DFT results

Formula	Method	Electron Schottky barrier [eV]
film of Fe(110) on Nb$_{2}$O$_{5}$(100)	r2SCAN+rVV10 with HSE06 band edges	0.69
film of Pb(111) on LiNbO$_{3}$(11−20)	r2SCAN+rVV10 with HSE06 band edges	0.75